DFT results

| Formula | Symmetry | System | Theory | Minimum optical phonon frequency ω$_{min}$ at the Γ point (imaginary modes negative) [1/cm] |
|---|---|---|---|---|
| CdHgS2 | R3m | +1% uniaxial strain along [11-20] | Stillinger-Weber (force field) | 74.13 |
| silver(I,III) oxide | No. 131 | - | DFT (PBE) | 116.2 |
| NaMgAs | No. 129 | -2.4% biaxial strain parallel to (001) | SevenNet-0+D3(BJ) (machine-learned potential) | 106.4 |
| SrIn$_2$As$_2$ | No. 194 | - | DFT (PBEsol) | 31.41 |
| lithium aluminum telluride | No. 160 | - | rev-vdW-DF2 | 39.55 |
| InAlO$_3$ | No. 155 | - | MACE-MPA-0+D3(BJ) (machine-learned potential) | 150.8 |
| rutile germania | No. 136 | +2.25% equibiaxial strain in (110), other strain components zero | rigid-ion Morse (force field) | 192.6 |
| Ti3InN4 | Pm-3m | - | MACE-MPA-0 (machine-learned potential) | 103.8 |
| RbLaZr$_2$O$_6$ | No. 38 | - | MACE-MPA-0 (machine-learned potential) | -36.26 |
| stannous oxide | - | 2D slab, +2% in-plane biaxial strain | DFT-LDA | 108.7 |
| Zn2STe | P3m1 | -2.25% biaxial strain in the (11-20) plane, other dimensions held | DFT-LDA | 40.15 |
| FePtNi$_3$ | No. 107 | - | EAM (force field) | 96.05 |
| ZrSiCSn | No. 156 | - | PET-MAD-S 1.6 (machine-learned potential) | -100.9 |
| Pb$_2$HfTiO$_6$ | No. 14 | - | SevenNet-0+D3(BJ) (machine-learned potential) | -175.6 |
| Li$_2$AuGa | No. 216 | at 15 GPa | r2SCAN meta-GGA | 183.0 |
| CsBr2F | P4/mmm | - | WC | 45.45 |
| RuBi$_2$FeO$_6$ | No. 146 | - | PET-OMat-S (machine-learned potential) | 84.96 |
| rhenium | No. 194 | +2% uniaxial strain parallel to [0001] | EAM (force field) | 85.55 |
| ordered In$_{0.5}$Sc$_{0.5}$N | No. 8 | - | PET-OMAD-S (machine-learned potential) | 92.62 |
| Na$_4$Au$_2$CSe | No. 38 | - | PET-OMAD-S (machine-learned potential) | 24.55 |
| Cd$_7$Al | No. 123 | - | DFT (PBE) | 43.85 |
| HfMo2Si2 | I4/mmm | - | DFT (PBE) | -127.4 |
| InGaPAs | No. 115 | - | GFN1-xTB (tight binding) | 31.60 |
| TiTaRu2 | P4/mmm | on the lattice of TiWRu2 | PET-OMat-S (machine-learned potential) | 121.2 |